DFT results

Compound; Space group; System; Functional; Result
antifluorite Be₂C; -; +3% uniaxial strain along [110], other dimensions held; CHGNet 0.3.0 (machine-learned potential); "E_strained − E_unstrained 3.778 meV/atom; uniaxial stress σ (positive in tension) 5.764 GPa"
Ga₃P₂N; Cc; -1.6% uniaxial strain along [010]; GGA-PBE; "E_strained − E_unstrained 2.283 meV/atom; uniaxial stress σ (positive in tension) -2.606 GPa"
BiSbSeTe₂; C2/m; +1.5% biaxial strain in the (100) plane; PBE+D3(BJ); "E_strained − E_unstrained 2.882 meV/atom; avg. in-plane stress (+ = tension) 1.061 GPa"
CuAlTe₂ (copper aluminum telluride); P3m1; -3% biaxial strain in the (0001) plane, other dimensions held; GGA-PBEsol; "E_strained − E_unstrained 21.42 meV/atom; avg. in-plane stress (+ = tension) -4.435 GPa"